Formula & Space group & Case & Functional & Remark & Surface energy σ [J m-2] \\
\hline
Ga3Al2Sb5 & C2 & (100) surface, 4.8 Å film & GGA-PBEsol & - & 0.82 \\
(110)-oriented SeTi surface & Pnma, No. 62 & 6.0 Å thin film & GGA-PBEsol & - & 1.28 \\
(100)-oriented Ga$_{2}$Hf$_{2}$W surface & P4/mbm, No. 127 & 6.9 Å thin film & SevenNet-l3i5 (machine-learned potential) & - & 1.69 \\
(001)-oriented Sb$_{5}$Se$_{8}$ surface & F$\bar{4}$3m, No. 216 & 5.8 Å thin film & HSE & doubtful: it includes the strain energy of another functional's geometry & 0.07 \\